First-principles data

Compound  System  Theory  Remark  pre-reactive complex energy relative to the separated reactants (free molecule and empty glass) [eV]
As<sub>2</sub>Se<sub>3</sub> in non-crystalline form  reaction As-Se + H2 → As-H + H-Se of one molecule with one As-Se bond, one bond chosen for product stability, 2.52 Å long, coordination 3 Se at the attacked As and 2 As at the leaving Se, angle at that Se 87°  r²SCAN+rVV10  not checked against measurements; a learned potential made the glass  0.03
amorphous SnO2  reaction Sn-O + H2O → Sn-OH + H-O of one molecule with one Sn-O bond, at one 1.93 Å bond picked for a low transition state, with the attacked Sn bonded to 5 O, and the leaving O to 2 Sn at an angle of 128° to the bond  r²SCAN on r²SCAN+rVV10 geometries  not checked against measurements; a learned potential made the glass; the search is unsure in glasses with a metal  -0.29